First-principles data

Q: What does transition-state theory on ωB97M(2)//PBE0-D3(BJ) give for the gas-phase reaction TaCl5 + H2O → TaCl4(OH) + HCl (remark: not checked against measurements; the barrier from the reactants' complex may be much higher)?
A: The log10 of the rate per molecule in s⁻¹ under 100 Pa of the co-reactant (200 °C) is 2.1, the log10 of the rate per molecule in s⁻¹ under 100 Pa of the co-reactant (300 °C) is 2.3 and the log10 of the rate per molecule in s⁻¹ under 100 Pa of the co-reactant (400 °C) is 2.4.

Task: estimate the transition-state theory on ωB97M(2)//ωB97M-V result for the gas-phase reaction AlMe2Cl + H2O → AlMe2(OH) + HCl (remark: not checked against measurements; the saddle lies below the separated products; the reactants first form a complex; the barrier from the reactants' complex may be much higher).
Answer: log10 of the rate per molecule in s⁻¹ under 100 Pa of the co-reactant (200 °C) 2.1, log10 of the rate per molecule in s⁻¹ under 100 Pa of the co-reactant (300 °C) 2.2 and log10 of the rate per molecule in s⁻¹ under 100 Pa of the co-reactant (400 °C) 2.3